Simulation summary

With r2SCAN+rVV10, we obtain for a vacuum-separated HfO2 (101) slab containing 3 cation planes and constructed from the tetragonal structure (space group P42/nmc) (indexing cell: 3.6 × 3.6 × 5.2 Å, in-plane lattice: relaxed, reference area: as cut, surfaces: bare) (remark: not checked against measurements; the film left that phase as it relaxed, and what it became depends on the search) a mean bond length of surface oxygen with 3 cation neighbours of 2.16 Å, a mean Bader charge qB of μ_3-O at the surface of -1.34 e, a mean bond length of surface oxygen with 4 cation neighbours of 2.16 Å and a mean Bader charge qB of μ_4-O at the surface of -1.35 e.